Computed values

compound & space group & system & functional & remark & Fermi contact hyperfine parameter a of ¹¹⁵In [MHz] & axial hyperfine parameter b for indium-115 (with A∥ = a + 2b) [MHz] \\
\hline
bixbyite indium(III) oxide & Ia3̄, No. 206 & O-site Se, charge +1, spin 1/2, about C1 symmetry, nucleus: In with 5 O at 2.09 to 2.24 Å and 1 Se at 2.90 Å, 2.9 Å from the atom with the most spin & DD-PBE0 on HSE06 geometries & this charge is never the stable one; the isotropic part lacks core polarization & 42.6 & 12.7 \\